tetragonal (P42/nmc) Hf0.5Zr0.5O2:Lu with Lu at a cation-site fraction of 6.25% and compensating V_O at an O-site fraction of 1.56% (cell and ions relaxed to zero stress, single Hf15Zr15Lu2O63 SQS cell) was studied in r2SCAN+rVV10, where its cell volume divided by the number of cation sites equals 33.28 Å^3. O adsorbed on clean Al(110), coverage 4.4 nm⁻² (lateral cell area of 0.90 nm²) was studied in RPBE//r2SCAN+rVV10 (remark: a rebuilt layer, which a real surface needn't reach; r2SCAN+rVV10 missed its lab check on level shifts), where its vacuum level relative to the Fermi level equals 4.03 eV and its work function change relative to the unmodified surface equals 0.00 eV. The initial uptake of tricarbonyl(trimethylenemethane)ruthenium after the inhibitor acetic acid (100 Pa; a layer with a one-molecule gap in each cell wherever it stays) on clean W(110) vs. amorphous SiO2 with 4.1 OH/nm² (precursor gas at 10 Pa) was studied in transition-state theory on optB88-vdW//r2SCAN+rVV10 (no better than guessing on published processes) (remark: r2SCAN+rVV10 missed its lab check on sticking probabilities; first steps on ideal surfaces, not a film's selectivity; one patch of a glass that a learned potential made; the reference surface relaxed to a lower form; the slab has a lower form; this approach missed its lab check on selectivity; uptake on W(110) is rough), where its log10 of the ratio of the uptake rate on W(110) to that on SiO2 at 150 °C equals -16.1. Within HSE06 on r2SCAN geometries, an O atom (bonded to 3 Ga; 3.35 Å from the defect) at an O vacancy holding one H (charge +1; as H on metal; the missing O was bonded to 3 Ga; nearest metals Ga at 1.7 Å, Ga at 1.8 Å, Ga at 2.4 Å, Ga at 3.0 Å and Ga at 3.1 Å) in non-crystalline Ga2O3 (remark: such values missed their lab check; a learned potential made the glass; includes a lasting rearrangement of the glass) is found to have a ¹⁷O quadrupolar coupling constant C_Q of 4.16 MHz. Within optB88-vdW//r2SCAN+rVV10, the reaction MeSO3H → O3SMe* + H* (by O-H scission, opening one of the surface's Si-O bonds; MeSO3H = methanesulfonic acid) on methylated amorphous SiO2 with 2.8 Si-CH3/nm² and 1.4 OH/nm² (model of SiOCH) (lateral cell area: 1.45 nm²) (remark: r2SCAN+rVV10 missed its lab check on barriers; one patch of a glass that a learned potential made; the slab may have a lower form) is found to have an Ea from the adsorbed state of 1.54 eV and a TS energy relative to separated reactants of 0.44 eV. Cu adatom on free-standing 1L 1H-MoSe2 with one V_Mo point defect was studied in HSE06+rVV10 on r2SCAN+rVV10 geometries (remark: the same calculation in r2SCAN+rVV10 missed its lab check), where its binding energy at the global-minimum site with respect to the free atom, positive if bound equals 5.10 eV, its ΔETS for atom permeation, referenced to the gas-phase atom equals -4.85 eV, its energy of the lowest-energy site referenced to the adatom on the pristine sheet equals -3.83 eV and its ETS for penetration vs. adatom on the pristine sheet equals -3.58 eV. An In atom (bonded to 6 O; to 5 O without the defect; 3.83 Å from the defect) at an O vacancy holding one H (charge -1; as H on metal; the missing O was bonded to 3 Ga and 1 Zn; nearest metals Ga at 2.0 Å, Ga at 2.2 Å, Ga at 2.4 Å, Zn at 2.4 Å and Ga at 3.0 Å) in a-InGaZnO (In:Ga:Zn = 1:3:2) was studied in HSE06 on r2SCAN geometries (remark: such values missed their lab check, which had only other elements; a learned potential made the glass; it may ionize in a larger cell; metals trap two of the electrons, and in HSE06 such forms are almost never as stable as charge +1; includes a lasting rearrangement of the glass), where its ¹¹⁵In quadrupolar coupling constant C_Q equals 227 MHz. Within r2SCAN + a Boltzmann size-effect model, the Nb-Rh compound NbRh3 [Pm-3m] ((111)-oriented single crystal, current direction [10-1], completely diffuse boundary scattering at the surfaces) (remark: not checked against measurements; its bulk resistivity comes from a calculation that missed its lab check) is found to have a 295 K resistivity of a 5 nm-thick film of 18.0 uOhm cm, a 295 K resistivity of a 10 nm-thick film of 13.5 uOhm cm and a 295 K resistivity of a 20 nm-thick film of 11.0 uOhm cm. Within PW6B95-D3(BJ)//ωB97X-D3(BJ), an intermediate in the gas-phase formation of AlH(CH3)I and Al(CH3)I2 from AlH(CH3)2 and AlI3 via ligand exchange (spin multiplicity 1, containing both the breaking and the forming bonds) (remark: not checked against measurements) is found to have a H_rel (298 K, separated reactants as zero) of -106.6 kJ mol⁻¹. Within ωB97M(2)//PBE0-D3(BJ), the gas-phase reaction NbF5(PH3) → NbF5 + PH3 (remark: not checked against measurements) is found to have a bond dissociation enthalpy (BDE) at 298 K of 50.8 kJ mol⁻¹. A surface Hf atom (bonded to 6 O; 0.9 Å below the adsorbate-free surface's top heavy atom) beside reacted HBr (split into Br (on Hf) and H (on O)) on pristine monoclinic HfO2(001) (surface concentration Γ = 0.95 nm⁻²) was studied in HSE06 ΔSCF on r2SCAN+rVV10 geometries (remark: its lab check passed, but had no case like this; the surface is metastable, as it has a lower form; other products may be lower; less sure for a transition metal in a compound), where its ΔEB(Hf 4f7/2) relative to the substrate line equals 0.04 eV. CH3C(O)O* on Mo(321) was studied in r2SCAN+rVV10//rev-vdW-DF2 (remark: the same calculation in rev-vdW-DF2 missed its lab check), where its ΔEf (vs. CH4(g), H2O(g), H2(g)) equals -0.09 eV.